1. AgCeNSe (space group P4/nmm): r2SCAN net magnetic moment μ 0.0 Bohr magnetons per atom
2. MnMo2O4 (space group I41/amd, #141): r2SCAN+U net magnetic moment μ 0.0 Bohr magnetons per atom
3. VMo4GeB2 (space group I4/mcm, #140): r2SCAN net magnetic moment μ 0.0 Bohr magnetons per atom
4. AlV(BO3)2 (space group R-3): PBE net magnetic moment μ 0.2 Bohr magnetons per atom